Formula, Case, Theory, Remark, ⁹¹Zr dipolar hyperfine term T (A∥ = a_iso + 2T) [MHz]
baddeleyite (zirconium oxide), "Mg_{Zr}, charge -1, spin 1/2, about C1 symmetry, nucleus: Zr with 7 O at 2.03 to 2.25 Å, 2.2 Å from the atom with the most spin", r2SCAN on HSE06 geometries, this charge is never the stable one; the isotropic part lacks core polarization; in a test radical the isotropic part was over 25% off the all-electron value, 0.64